Simulation summary

- AlB2, (11-20) thin film, thickness ≈ 8 Å: SCAN N(E) within ~0.2 eV of EF 0.167 states/eV per atom
- CoFe [Cmme], (001) face, thickness t = 7.9 Å: PW91 N(E) within ~0.2 eV of EF 1.304 states/eV per atom, spin polarization near the Fermi level -70.78 %, largest single-site spin moment (m_max) 2.583 Bohr magnetons